{"compound": "Co2Ni2SnSi", "space_group": "Pmc21", "method": "DFT-r2SCAN", "net spin moment [μB/atom]": 0.4}
{"compound": "Li2CaPbCl6", "space_group": "R3, no. 146", "system": "-3% uniaxial strain parallel to [0001]", "method": "DFT-r2SCAN", "electron effective mass m* [m_e]": 1.04}